Calculated properties

## (01-12) facet of InF3, ligand transfer F* + GaCl3 → Cl* + GaFCl2, which hands Cl to a top In atom (originally bonded to 6 F), 1.17 nm^2 surface supercell
r2SCAN+rVV10 results
Bader charge of the reacting F atom at the transition state: -0.74 e
Bader charge of the reacting Ga atom at the transition state: 1.87 e
Bader charge of the reacting Cl atom at the transition state: -0.59 e

## Pd(111) at a terrace loading of 1.0 F/nm², etch step *PdF + *F → PdF2(g) (the Pd is an adatom, and takes F from the terrace), 1.05 nm^2 surface supercell
r2SCAN+rVV10 results
remark: r2SCAN+rVV10's magnetism here may be an artefact; the saddle may be that of another motion
Bader charge of the reacting F atom at the transition state: -0.66 e

## Ru(10-10) with 1.1 F per nm² on its terrace, etch step *RuO2F + *F → RuO2F2(g) (the Ru is an adatom, and takes F from the terrace), 0.92 nm² cell
r2SCAN+rVV10 results
remark: r2SCAN+rVV10's magnetism here may be an artefact
Bader charge of the reacting F atom at the transition state: -0.66 e

## LaF3(0001), ligand transfer F* + MoO2Cl2 → Cl* + MoO2FCl, which hands Cl to a top La atom (originally bonded to 9 F), 1.33 nm² cell
r2SCAN+rVV10 results
Bader charge of the reacting F atom at the transition state: -0.67 e
Bader charge of the reacting Mo atom at the transition state: 2.67 e
Bader charge of the reacting Cl atom at the transition state: -0.74 e

## fluorinated (-111) surface of monoclinic HfO2 with 18.3 F atoms per nm², ligand transfer F* + Al(CH3)3 → CH3* + AlF(CH3)2, which hands CH3 to a top Hf atom (originally bonded to 5 F and 3 O; already with 2 CH3 in place of as many F), 1.31 nm^2 surface supercell
r2SCAN+rVV10 results
remark: the saddle covers only part of the step; the starting surface has a lower form; the surface is metastable, as it has a lower form
Bader charge of the reacting F atom at the transition state: -0.82 e
Bader charge of the reacting Al atom at the transition state: 2.41 e
Bader charge of the reacting C atom at the transition state: -0.72 e

## Ta(110) at a terrace loading of 7.3 F/nm², etch step *TaO + *F → TaOF(g) (the Ta is an adatom, and takes F from the terrace), 1.23 nm^2 surface supercell
r2SCAN+rVV10 results
Bader charge of the reacting F atom at the transition state: -0.77 e